Computed values

With r²SCAN, we obtain for B2 AgMg (Pm-3m) (face: (1 0 0), rich: Ag) an E_surf of the most favourable (100) termination at the Ag-rich extreme of 1.03 J/m² and a Φ_(100) for the lowest-energy termination at the Ag-rich limit of 3.41 eV.